Computed values

amorphous In-Ga-Zn oxide (In:Ga:Zn = 3:2:1), O atom (bonded to 2 In and 2 Ga; 2.38 Å from the defect) at interstitial H (charge -1; as a hydroxyl; nearest metals In at 2.6 Å, In at 2.6 Å, Ga at 2.7 Å, In at 2.7 Å and Ga at 3.0 Å) by HSE06 on r2SCAN geometries (remark: such values missed their lab check; a learned potential made the glass; it may ionize in a larger cell; metals trap two of the electrons, and in HSE06 such forms are almost never as stable as charge +1) -> C_Q (e²qQ/h) of ¹⁷O 2.90 MHz
V_O in a-In-Ga-Zn-O (In:Ga:Zn = 2:1:3), site-averaged by r2SCAN + transition-state theory (remark: a learned potential made the glass; not checked against measurements) -> common logarithm of the vacancy jump frequency in s⁻¹ over the lowest barrier, charge state +2, at 100 °C 5.0, common logarithm of the vacancy jump frequency in s⁻¹ over the lowest barrier, charge state +2, at 250 °C 7.2
rock-salt CaO with 8 Be for Ca in 16 formula units, one quasi-random cell, stress-free, space group P1, pseudocubic axes a ≤ b ≤ c by DFT (LDA) (remark: the same calculation in r2SCAN+rVV10 missed its lab check; the rock-salt cell is probably only metastable; the rock-salt cell is partly reconstructed) -> polar soft-mode frequency ω_SM along a 124 1/cm, wavenumber of the soft transverse optical phonon polarised along b 267 1/cm, soft TO mode frequency for E ∥ c 124 1/cm, soft-mode fraction of the ionic dielectric constant along a 0.11, fractional soft-mode contribution to ε_ion along b 0.15, proportion of the ionic dielectric response along c arising from the soft phonon 0.09
HI* dissociation into H* and I* on F-covered Ru(0001) (11.8 F atoms nm⁻²), A = 1.02 nm² by rev-vdW-DF2 -> r(I···H) of the scissile bond in the transition structure 1.73 Å, abs(ν_imag) at the TS, rigid slab 566 1/cm, net Bader charge of the adsorbate at the transition state 0.29 e, ZPE correction to the forward barrier -0.06 eV